Simulation summary

crystal; case; method; remark; result
surface reaction Ru(OH)_ads → RuO_ads + H_ads on single-crystal Ru(101̄1); -; optB88-vdW//rev-vdW-DF2; this method puts whole depositions too far uphill; energy of reaction with all species adsorbed separately -0.07 eV
C2* decomposition to 2 C* over molybdenum (111); -; RPBE//rev-vdW-DF2; not checked against measurements; energy of reaction with all species adsorbed separately 0.76 eV
amorphous SiO2 with 4.1 OH per nm²; reaction O-H* + AlEt3 → O-AlEt2* + C2H6 (AlEt3 = triethylaluminium), 1.45 nm² cell; HSE06-D3(BJ)//r2SCAN+rVV10; "not checked against measurements; one patch of a glass that a learned potential made; the slab has a lower form"; "energy change of reaction from isolated reactants to adsorbed products -2.98 eV; overall reaction energy, separated reactants to separated products -2.71 eV; energy required to desorb the gaseous product 0.27 eV"
dissociation step *CCCCC → *CCC + *C2 on the (211) facet of Rh; -; RPBE//rev-vdW-DF2; not checked against measurements; energy of reaction with all species adsorbed separately -0.77 eV
surface reaction cyclo[CH₂CH₂CH₂CH₂CH₂CH₂](ads) → cyclo[CH₂CH₂CH₂CH₂CH₂CH](ads) + H(ads) on Ir(111); -; r2SCAN+rVV10//rev-vdW-DF2; not checked against measurements; energy of reaction with all species adsorbed separately -0.24 eV
the reaction TaNCl3* → TaNCl2* + Cl* on N-terminated ε-TaN(10-11); -; r2SCAN+rVV10//rev-vdW-DF2; this method puts whole depositions too far uphill; energy of reaction with all species adsorbed separately -0.79 eV
2×1-reconstructed Si₀.₅Ge₀.₅(100) surface, one Cl per dimer atom; etch step H(g) → H (on its neighbour Si), with the surface's Ge-Si parted (the first reaction of H• near the Ge-Si dimer bond of (*Si)2(*SiCl)GeCl), starting geometry around one Si atom: Si-Cl bond of 2.04 Å, Si-Ge bonds of 2.38, 2.39 and 2.46 Å, in a cell of 1.22 nm²; HSE06-D3(BJ)//r2SCAN+rVV10; "not checked against measurements; its electronic state is in doubt; one random arrangement of the alloy"; ΔE_rxn (separated reactants → product) -1.03 eV
bare W(110); "reaction Hf(MeCp)2Me(OMe) → C14H19HfO* + H* (by C-H scission; Hf(MeCp)2Me(OMe) = methoxo(methyl)bis(methylcyclopentadienyl)hafnium) at a full inhibitor layer of (dimethylamino)trimethylsilane (bound by SiMe3(NMe2) → SiC5H14N* + ½ H2; 2.0 per nm²), 1.48 nm² cell"; optB88-vdW//r2SCAN+rVV10; "not checked against measurements; the inhibitors move aside, over an unknown barrier"; energy change of reaction from isolated reactants to adsorbed products -0.41 eV